{"compound": "P hop via Si2+–O–Si4+ (Si(001)/SiO2 interface, model B, crossing 29, θ(Si–O–Si) = 160°, q = +1)", "method": "HSE06", "formation energy relative to the atom in crystalline Si and a host with the same charge [eV]": 3.35, "energy change in the hop [eV]": 0.440, "migration barrier [eV]": 1.40}